Gd3Pd4Si4 (Immm), (112) surface | r2SCAN+rVV10 | surface energy 1.6 J/m²
ErPt2Si2 (P4/nmm), (103) surface | r2SCAN | surface energy 1.4 J/m²
Cu3Ti-type Cu3Sn (021) surface | r2SCAN | surface energy 0.9 J/m²
Al2MnSi (110) surface (P4_2nm), ISPIN = 1 | r2SCAN | surface energy 2.0 J/m²
Ti3NbTl2C2 (P3m1), (10-11) surface | r2SCAN+rVV10 | surface energy 2.2 J/m²
Cu2Sb2Y (131) surface (Cmcm) | r2SCAN (remark: perhaps lowered by a distortion) | surface energy 0.8 J/m²
AlCa7O48Ru16 (010) surface (Cm) | r2SCAN (remark: perhaps lowered by a distortion) | surface energy 1.4 J/m²
Bi2Sb2Te3Se3 (R3m), (11-20) surface | r2SCAN+rVV10 | surface energy 0.5 J/m²